Calculated properties

Q: What does transition-state theory on rev-vdW-DF2//r2SCAN+rVV10 give for the reaction Ir(MeCp)(chd) → C12H14Ir* + H* (by C-H scission; Ir(MeCp)(chd) = (1,3-cyclohexadiene)(methylcyclopentadienyl)iridium) at a full inhibitor layer of aniline (bound by aniline → C6H6N* + ½ H2; 5.4 per nm²), less one molecule per cell, on clean Cu(111) (1.48 nm² surface unit cell, gas-phase pressure of 10 Pa) (remark: not checked against measurements; with estimated vibrations)?
A: The Arrhenius activation energy for reaction from the adsorbed state (250 °C) is 2.76 eV, the log k (base 10, k in s⁻¹) for the surface reaction from the adsorbed state at 250 °C is -13.1, the log10 k<sub>r</sub> (reverse reaction, k<sub>r</sub> in s⁻¹) at 250 °C is 9.3 and the decadic logarithm of the reaction probability per incident molecule at 250 °C is -27.1.

Q: What does transition-state theory on r2SCAN+rVV10 give for the reaction Ru(EtCp)2 → C14H17Ru* + H* (by C-H scission; Ru(EtCp)2 = bis(ethylcyclopentadienyl)ruthenium) at a full inhibitor layer of (diethylamino)trimethylsilane (bound by SiMe3(NEt2) → SiC7H18N* + ½ H2; 1.9 per nm²) on clean Ru(0001) (1.57 nm² surface unit cell, gas-phase pressure of 10 Pa) (remark: not checked against measurements; the inhibitors move aside, over an unknown barrier; with estimated vibrations)?
A: The Arrhenius activation energy for reaction from the adsorbed state (250 °C) is 0.74 eV, the log10(ν / s⁻¹) of the reaction out of the adsorbed state at 250 °C is 12.8, the log k (base 10, k in s⁻¹) for the surface reaction from the adsorbed state at 250 °C is 5.7, the log10 k<sub>r</sub> (reverse reaction, k<sub>r</sub> in s⁻¹) at 250 °C is 5.3 and the decadic logarithm of the reaction probability per incident molecule at 250 °C is -7.2.

Q: What does transition-state theory on rev-vdW-DF2//r2SCAN+rVV10 give for the reaction Mo(CO)3(cht·H)* + H2 → MoH(CO)3* + cht·H2 on methylated amorphous SiO2 (a model of SiOCH), with 2.8 Si-CH3 and 1.4 OH per nm², carrying the product of O-H* + Mo(cht)(CO)3 → O-Mo(CO)3(cht·H)* (1.45 nm² surface unit cell, gas-phase pressure of 10 Pa) (remark: not checked against measurements; a higher saddle may lie on the way; one patch of a glass that a learned potential made; the precursor's own reaction is doubtful; the slab may have a lower form; with estimated vibrations)?
A: The Arrhenius activation energy for reaction from the adsorbed state (250 °C) is 0.99 eV, the log k (base 10, k in s⁻¹) for the surface reaction from the adsorbed state at 250 °C is 0.4, the log10 k<sub>r</sub> (reverse reaction, k<sub>r</sub> in s⁻¹) at 250 °C is 3.5 and the decadic logarithm of the reaction probability per incident molecule at 250 °C is -12.6.

Task: estimate the transition-state theory on optB88-vdW//r2SCAN+rVV10 result for the reaction [C2H5S]* + Mo(CO)6 → [C2H5S]Mo(CO)5* + CO at a full inhibitor layer of ethanethiol (bound by EtSH → C2H5S* + ½ H2; 5.0 per nm²) on bare TiN(100) (1.78 nm² cell, gas at 10 Pa) (remark: not checked against measurements; an unconfirmed saddle; its electronic state is in doubt; other bonds change too; with estimated vibrations).
Answer: Arrhenius activation energy for reaction from the adsorbed state (250 °C) 1.47 eV and log k (base 10, k in s⁻¹) for the surface reaction from the adsorbed state at 250 °C -3.6

Q: What does transition-state theory on optB88-vdW//r2SCAN+rVV10 give for the reaction Ru(tmm)(CO)3 → Ru(tmm)(CO)2* + CO (Ru(tmm)(CO)3 = tricarbonyl(trimethylenemethane)ruthenium) at a full inhibitor layer of (dimethylamino)trimethylsilane (bound by SiMe3(NMe2) → SiC3H9* + C2H6N*; 0.8 per nm²) on bare a-HfO<sub>2</sub> (1.19 nm² surface unit cell, gas-phase pressure of 10 Pa) (remark: not checked against measurements; one patch of a glass that a learned potential made; with estimated vibrations)?
A: The Arrhenius activation energy for reaction from the adsorbed state (250 °C) is 1.71 eV, the log k (base 10, k in s⁻¹) for the surface reaction from the adsorbed state at 250 °C is -3.4, the log10 k<sub>r</sub> (reverse reaction, k<sub>r</sub> in s⁻¹) at 250 °C is 8.6, the E<sub>a</sub>,des of the gaseous product at 250 °C (Arrhenius) is 0.25 eV, the lg(k<sub>des</sub>/s⁻¹) for gaseous product desorption, T = 250 °C is 12.6 and the decadic logarithm of the reaction probability per incident molecule at 250 °C is -10.2.

Task: estimate the transition-state theory on rev-vdW-DF2//r2SCAN+rVV10 result for the reaction Hf(NMe2)4 → C8H23HfN4* + H* (by C-H scission; Hf(NMe2)4 = tetrakis(dimethylamido)hafnium) at a full inhibitor layer of ethanol (bound by EtOH → C2H5O* + H*; 5.1 per nm²), less one molecule per cell, on bare TiSi<sub>2</sub>(001) in the C54 phase (1.57 nm² surface unit cell, gas-phase pressure of 10 Pa) (remark: not checked against measurements; a lower path may exist; the inhibitors move aside, over an unknown barrier; the slab has a lower form; with estimated vibrations).
Answer: Arrhenius activation energy for reaction from the adsorbed state (250 °C) 1.61 eV, log k (base 10, k in s⁻¹) for the surface reaction from the adsorbed state at 250 °C -7.5 and decadic logarithm of the reaction probability per incident molecule at 250 °C -21.8

Task: estimate the transition-state theory on optB88-vdW//r2SCAN+rVV10 result for the reaction [C8H17O3P]H* + MoO2Cl2 → [C8H17O3P]MoO2Cl* + HCl at a full inhibitor layer of octylphosphonic acid (bound by OctPO3H2 → OctPO3H2*; 4.5 per nm²), less one molecule per cell, on a-Al<sub>2</sub>O<sub>3</sub> (7.2 OH/nm²) (1.11 nm² surface unit cell, gas-phase pressure of 10 Pa) (remark: not checked against measurements; from a constrained structure, not a true saddle; one patch of a glass that a learned potential made; the products lie above the transition state; the reference layer relaxed to a lower form; the slab has a lower form; with estimated vibrations).
Answer: Arrhenius activation energy for reaction from the adsorbed state (400 °C) 0.51 eV, log k (base 10, k in s⁻¹) for the surface reaction from the adsorbed state at 400 °C 9.4 and decadic logarithm of the reaction probability per incident molecule at 400 °C -3.4

Task: estimate the transition-state theory on rev-vdW-DF2//r2SCAN+rVV10 result for the reaction O-H* + MoCl5 → O-MoCl4* + HCl at a full inhibitor layer of (dimethylamino)trimethylsilane (bound by SiMe3(NMe2) + H* → SiC3H9* + C2H7N; 3.4 per nm²), less one molecule per cell, on Si(100)-(2×1) with one Si–OH and one Si–H per dimer and all Si–OH sites along the same edge of the row (1.18 nm² surface unit cell, gas-phase pressure of 10 Pa) (remark: not checked against measurements; an electron may have moved between the precursor and the surface; its electronic state is in doubt; with estimated vibrations).
Answer: Arrhenius activation energy for reaction from the adsorbed state (400 °C) 1.30 eV and log k (base 10, k in s⁻¹) for the surface reaction from the adsorbed state at 400 °C 1.4

Task: estimate the transition-state theory on rev-vdW-DF2//r2SCAN+rVV10 result for the reaction Mo(PhEt)2 → Mo(PhEt)* + PhEt (Mo(PhEt)2 = bis(ethylbenzene)molybdenum) on amorphous MoO3 with 4.1 OH per nm² (a model of molybdenum's native oxide) (1.46 nm² cell, gas at 10 Pa) (remark: this method missed its lab check on sticking probabilities; a lower path may exist; an upper limit; from a constrained structure, not a true saddle; one patch of a glass that a learned potential made; with estimated vibrations).
Answer: Arrhenius activation energy for reaction from the adsorbed state (250 °C) 0.89 eV, log k (base 10, k in s⁻¹) for the surface reaction from the adsorbed state at 250 °C 4.1 and decadic logarithm of the reaction probability per incident molecule at 250 °C 0.0

Q: What does transition-state theory on r2SCAN+rVV10 give for the reaction CHO2* + H2O → HCOOH + OH* at a full inhibitor layer of HCOOH (bound by HCOOH → CHO2* + ½ H2; 7.4 per nm²) on clean W(110) (1.48 nm² surface unit cell, gas-phase pressure of 10 Pa) (remark: this method missed its lab check on layers' densities and losses)?
A: The Arrhenius activation energy for reaction from the adsorbed state (250 °C) is 0.68 eV, the log10(ν / s⁻¹) of the reaction out of the adsorbed state at 250 °C is 12.4, the log k (base 10, k in s⁻¹) for the surface reaction from the adsorbed state at 250 °C is 5.9, the log10 k<sub>r</sub> (reverse reaction, k<sub>r</sub> in s⁻¹) at 250 °C is 11.9, the E<sub>a</sub>,des of the gaseous product at 250 °C (Arrhenius) is 1.28 eV and the log10 of the prefactor of desorption of the gaseous product in s⁻¹ at 250 °C is 18.1.

Q: What does transition-state theory on HSE06-D3(BJ)//r2SCAN+rVV10 give for the reaction C11H19O2* + H2O → Hthd + OH* at a full inhibitor layer of 2,2,6,6-tetramethyl-3,5-heptanedione (enol) (bound by Hthd + NH2* → C11H19O2* + NH3; 1.7 per nm²) on amorphous Si3N4 with 4.3 NH2 and 4.3 NH per nm² (1.16 nm² cell, gas at 10 Pa) (remark: r2SCAN+rVV10 missed its lab check on layers' densities and losses; crowded by its periodic images; its edge-sharing tetrahedra may be unusually reactive; one patch of a glass that a learned potential made; the slab has a lower form)?
A: The Arrhenius activation energy for reaction from the adsorbed state (250 °C) is 0.80 eV and the log k (base 10, k in s⁻¹) for the surface reaction from the adsorbed state at 250 °C is 3.1.

Q: What does transition-state theory on rev-vdW-DF2//r2SCAN+rVV10 give for the reaction [C2H5O]* + Hf(NMe2)4 → NMe2* + [C2H5O]Hf(NMe2)3 (Hf(NMe2)4 = tetrakis(dimethylamido)hafnium) at a full inhibitor layer of ethanol (bound by EtOH + OH* → C2H5O* + H2O; 5.7 per nm²), less one molecule per cell, on OH-covered wurtzite CoO(0001) (5.7 bridging OH/nm²) as a model for the native oxide on Co (1.40 nm² surface unit cell, gas-phase pressure of 10 Pa) (remark: not checked against measurements; from a constrained structure, not a true saddle; this method nearly closes the oxide's gap; with estimated vibrations)?
A: The Arrhenius activation energy for reaction from the adsorbed state (250 °C) is 1.30 eV, the log k (base 10, k in s⁻¹) for the surface reaction from the adsorbed state at 250 °C is -2.6 and the decadic logarithm of the reaction probability per incident molecule at 250 °C is -17.4.